Relaxed structures from a DFT study of the aqueous cleavage of the Si-H bond of Si(GeH3)3-H (a cluster model of SiGe) by OH⁻ with N(CH3)4⁺; 3 further explicit waters, its parts already together

They can include metastable forms and fragments. Learned potentials proposed many of the starting structures.

The reactants' complex (4 C, 3 Ge, 29 H, 1 N, 4 O and 1 Si atoms, singlet), relaxed in B3LYP-D4 in a continuum of water:
42
pbc="F F F"
Ge -2.942 -1.639 -1.284
Si -1.223 -3.287 -1.055
Ge -0.32 -3.35 1.157
Ge 0.481 -2.932 -2.702
H -1.833 -4.624 -1.31
O -1.838 2.623 1.741
C 2.569 -0.47 -0.419
N 1.813 0.761 -0.017
C 1.781 0.864 1.478
C 0.411 0.677 -0.542
C 2.487 1.972 -0.587
O 0.073 4.347 1.312
O -2.899 2.605 -0.648
O -1.922 0.051 2.25
H -3.732 -1.869 -2.591
H -2.325 -0.229 -1.349
H -3.937 -1.683 -0.107
H -1.425 -3.686 2.183
H 0.313 -2.007 1.559
H 0.773 -4.437 1.255
H 1.845 -3.475 -2.226
H 0.645 -1.434 -3.018
H 0.11 -3.657 -4.015
H -2.461 3.026 2.363
H 2.591 -0.522 -1.513
H 3.586 -0.401 -0.015
H 2.051 -1.344 -0.01
H 1.212 1.758 1.753
H 2.813 0.935 1.843
H 1.296 -0.034 1.877
H -0.132 1.577 -0.235
H -0.064 -0.214 -0.12
H 0.451 0.602 -1.634
H 3.511 2.017 -0.196
H 1.921 2.86 -0.282
H 2.498 1.882 -1.68
H -0.657 3.664 1.506
H 0.826 4.069 1.853
H -2.917 1.671 -0.906
H -2.503 2.606 0.289
H -1.859 1.044 2.052
H -1.066 -0.317 1.988

The products' complex (4 C, 3 Ge, 29 H, 1 N, 4 O and 1 Si atoms, singlet), relaxed in B3LYP-D4 in a continuum of water:
42
pbc="F F F"
Ge 0.237 2.025 -2.192
Si -1.001 0.001 -1.765
Ge 0.323 -1.777 -2.704
Ge -2.979 0.155 -3.131
H -3.393 -3.936 -1.161
O -0.571 -2.542 0.899
C 1.649 2.028 1.494
N 2.132 0.674 1.918
C 2.246 -0.214 0.716
C 3.473 0.804 2.574
C 1.156 0.078 2.887
O -1.95 1.789 1.396
O -3.842 -1.042 0.339
O -1.339 -0.244 -0.204
H 1.738 1.914 -1.837
H 0.169 2.401 -3.693
H -0.319 3.236 -1.403
H -0.412 -3.14 -2.69
H 1.656 -1.987 -1.943
H 0.696 -1.489 -4.179
H -2.628 0.459 -4.608
H -3.808 -1.152 -3.131
H -3.932 1.282 -2.659
H -2.946 -3.445 -1.534
H 2.375 2.451 0.79
H 0.673 1.914 1.012
H 1.564 2.661 2.385
H 2.601 -1.198 1.041
H 1.255 -0.3 0.259
H 2.954 0.239 0.012
H 3.371 1.459 3.448
H 3.809 -0.193 2.881
H 4.173 1.238 1.85
H 0.182 -0.003 2.393
H 1.088 0.736 3.762
H 1.519 -0.914 3.181
H -2.918 1.81 1.387
H -1.71 1.034 0.785
H -3.949 -1.876 -0.141
H -2.91 -0.757 0.127
H -0.827 -1.668 0.487
H 0.394 -2.512 0.953

An intermediate (4 C, 3 Ge, 29 H, 1 N, 4 O and 1 Si atoms, singlet), relaxed in B3LYP-D4 in a continuum of water:
42
pbc="F F F"
Ge 3.491 -2.534 0.507
Si 1.398 -1.672 -0.244
Ge 0.789 -1.598 2.57
Ge -0.399 -3.239 -0.334
H 1.113 -0.235 -0.056
O -0.576 -0.54 -3.21
C -2.418 2.909 -0.004
N -1.795 1.857 0.863
C -2.471 1.843 2.201
C -0.338 2.157 1.044
C -1.955 0.515 0.213
O 1.719 -1.454 -1.986
O 0.394 2.086 -2.822
O 2.957 0.925 -2.526
H 4.2 -1.566 1.484
H 3.303 -3.873 1.256
H 4.496 -2.806 -0.649
H -0.714 -1.344 3.024
H 1.156 -2.697 3.66
H 1.442 -0.341 3.295
H -1.75 -2.616 0.089
H -0.623 -3.838 -1.752
H -0.139 -4.431 0.616
H -1.305 -0.854 -2.654
H -2.293 3.882 0.486
H -3.482 2.675 -0.124
H -1.912 2.902 -0.976
H -2.345 2.829 2.665
H -2.003 1.066 2.817
H -3.535 1.624 2.052
H 0.143 2.151 0.06
H 0.099 1.384 1.686
H -0.244 3.144 1.514
H -3.026 0.319 0.081
H -1.506 -0.242 0.864
H -1.446 0.533 -0.756
H 0.237 -0.927 -2.801
H -0.076 1.234 -2.95
H 3.448 1.165 -1.725
H 1.325 1.803 -2.691
H 2.578 0.031 -2.331
H 2.063 -2.23 -2.456
